Simulation summary

substitutional zinc (Zn_Hf) near the interface in an amorphous HfO$_2$-on-InGaZn$_4$O$_7$ stack, both layers amorphous, d = 2.5 Å from interface 1 into a-HfO$_2$, local coordination 7 × O; TASK (remark: one site in one model; involves a charge at which the stack's own anions bond to each other; not converged with the cell's size; the same calculation in HSE06 missed its lab check); E$_t$ − E$_v$ (+2/-2), a-InGaZn$_4$O$_7$ 0.65 eV
substitutional nitrogen (N_O) near the interface in an amorphous Al$_2$O$_3$-on-InGaZn$_4$O$_7$ stack, both layers amorphous, d = 2.3 Å from interface 1 into a-Al$_2$O$_3$, local coordination 4 × Al; r2SCAN (remark: one site in one model; the glass itself may hold the carrier; includes a wider rearrangement of the stack; not converged with the cell's size; the same calculation in HSE06 missed its lab check); E$_t$ − E$_v$ (+4/0), a-InGaZn$_4$O$_7$ 0.89 eV